According to r2SCAN, orthorhombic Ba-Au-Zn compound Ba4AuZn3 (Pmm2) has a Drude plasma energy ħΩ_p of 2.71 eV, a Fermi-surface rms average of vF of 3.30 ×10⁵ m/s, a resistivity–mean free path product (ρλ) of 24.2 ×10⁻¹⁶ Ω m², a plasma frequency along the direction where it is lowest of 1.81 eV, a maximum plasma energy ħω_p of 3.29 eV and a product of resistivity and electron mean free path along the most favourable axis of 18.8 ×10⁻¹⁶ Ω m².

At the r2SCAN+rVV10 level, monoclinic rubidium yttrium thorium sulfide Rb3Y2ThS6 (C2/m) shows a reflectance at a wavelength of 450 nm of 15 %, a reflectance at a wavelength of 550 nm of 13 %, a reflectance at a wavelength of 633 nm of 10 % and a reflectance at a wavelength of 650 nm of 9 %.

According to r2SCAN, orthorhombic barium chromium nitride Ba3CrN4 (Pbca) has an average Bader charge of Ba of 1.41 e, an average Bader charge of Cr of 1.75 e and an average Bader charge of N of -1.49 e.

According to r2SCAN+rVV10, TcICl3 (Cc) has a net spin moment of 0.0 μB/atom.

According to r2SCAN+rVV10 shifted to the HSE06 gap, monoclinic lithium samarium dysprosium telluride Li3Sm2DyTe6 (C2/m) (remark: 4f levels left out) has a calculated offset of the absorption onset above the band gap of 1.29 eV, a photon energy at which the direct absorption coefficient reaches 10 μm⁻¹ of 2.76 eV, a direct absorption coefficient at 589 nm of 0.00 per μm and a η_max of an ideal 0.5 μm thick solar cell (direct transitions only) of 4.4 %.

At the r2SCAN level, tetragonal Hf4CN (I41md) shows an incompressibility of 194 GPa.

According to r2SCAN, orthorhombic Hf-Rh-Ir compound Hf2RhIr (Pmmn) has a Drude plasma energy ħΩ_p of 4.69 eV, a Fermi-surface rms average of vF of 4.69 ×10⁵ m/s, a resistivity–mean free path product (ρλ) of 11.1 ×10⁻¹⁶ Ω m², a plasma frequency along the direction where it is lowest of 3.90 eV, a maximum plasma energy ħω_p of 5.09 eV and a product of resistivity and electron mean free path along the most favourable axis of 9.72 ×10⁻¹⁶ Ω m².

According to r2SCAN+rVV10, HgCd2SeS2 (Cmc21) has an effective mass of holes in the a direction of 0.89 mₑ, a hole effective mass along [010] of 0.93 mₑ and a m*h,∥c of 1.4 mₑ.

At the r2SCAN level, orthorhombic Mg-Ga-Bi compound Mg6GaBi (Amm2) shows an atomic volume of 23 Å³/atom.

According to r2SCAN, CuAlO(AsO4) (P21/c) has a K/μ of 1.97, a vl of 5.59 km/s, a transverse elastic wave velocity vt of 3.08 km/s, a mean sound speed of 3.43 km/s, a ΘD of 435 K and a minimum lattice thermal conductivity of 1.2 W/m-K.

According to r2SCAN, hexagonal Y-Ni-In compound YNi2In3 (P6/mmm) has an average interband dielectric loss factor ε″ over the 800–2500 nm band of 17.

At the r2SCAN level, trigonal TiHf3As2P2 (P3m1) (remark: metallic, and in good metals electrons carry most of the heat) shows a K/μ of 1.63, a vl of 5.31 km/s, a transverse elastic wave velocity vt of 3.08 km/s, a mean sound speed of 3.42 km/s, a ΘD of 388 K and a minimum lattice thermal conductivity of 0.93 W/m-K.